DFT results

| Crystal | Theory | Remark | Static dielectric constant ε0 |
|---|---|---|---|
| a-Te0.54Si0.29Ge0.17 | r2SCAN | a learned potential made the glass | 14.5 |